DFT results

amorphous HfO₂ slab terminated by 6.7 F per nm², bis(ethylcyclopentadienyl)ruthenium adsorbed on a full inhibitor layer of aniline (bound by aniline → aniline*; 3.3 per nm²), slab cell with a surface area of 1.19 nm² by transition-state theory on HSE06-D3(BJ)//r²SCAN+rVV10 (remark: not checked against measurements; one patch of a glass that a learned potential made; the slab has a lower form; with estimated vibrations) -> Arrhenius activation energy of molecular desorption at 250 °C 0.78 eV, log10 k_des (k_des in s⁻¹) for desorption of the intact molecule at 150 °C 8.9, log10 k_des (k_des in s⁻¹) for desorption of the intact molecule at 250 °C 10.7, log10 k_des (k_des in s⁻¹) for desorption of the intact molecule at 350 °C 11.9
amorphous SiO2 with 4.1 OH per nm², reaction O-H* + CoCp(CO)2 → O-Co(CO)2* + CpH (CoCp(CO)2 = dicarbonyl(cyclopentadienyl)cobalt) at a full inhibitor layer of bis(dimethylamino)dimethylsilane (bound by SiMe2(NMe2)2 + H* → SiC4H12N* + C2H7N; 2.1 per nm²), 1.45 nm² cell by r²SCAN+rVV10 (remark: one patch of a glass that a learned potential made; the slab has a lower form) -> r‡(H–C) for the reacting atoms 1.26 Å, r‡(Co–O) for the reacting atoms 2.50 Å, r‡(O–H) for the reacting atoms 1.37 Å, reacting cobalt–carbon distance at the transition state, shortest of 5 2.05 Å, maximum reacting Co-C separation at the transition state among 5 2.34 Å
TiN (100), bare, reaction Si2Cl6 → Si(SiCl3)Cl2* + Cl* at a full inhibitor layer of butanethiol (bound by BuSH → C4H9S* + ½ H2; 5.6 per nm²), less one molecule per cell,, 1.78 nm² supercell, gas pressure 10 Pa by transition-state theory on r²SCAN+rVV10 (remark: not checked against measurements; a product has no bond to the surface, and might desorb; from a constrained structure, not a true saddle; includes a rearrangement of the surface; other bonds change too; the inhibitors move aside, over an unknown barrier; the product can fall back, so it assumes a further step that takes 1 s; the reference layer relaxed to a lower form; the top may be a constrained point on the way into the layer; with estimated vibrations) -> log10 of the site-normalized net reaction rate in s⁻¹ at 250 °C, with competing channels neglected -14.5, log10 of the site-normalized net reaction rate in s⁻¹ at 400 °C, with competing channels neglected -14.4, log10 of the site-normalized net reaction rate in s⁻¹ at 550 °C, with competing channels neglected -14.3
(110) face of tungsten with a half monolayer of atomic oxygen adsorbed in threefold hollow positions (2×1 periodicity), MoO2Cl2 adsorbed on a full inhibitor layer of aniline (bound by aniline → C6H6N* + ½ H2; 3.5 per nm²), less one molecule per cell,, slab cell with a surface area of 1.70 nm² by r²SCAN+rVV10 (remark: not checked against measurements) -> molecular ΔE_ads (negative for binding) -2.70 eV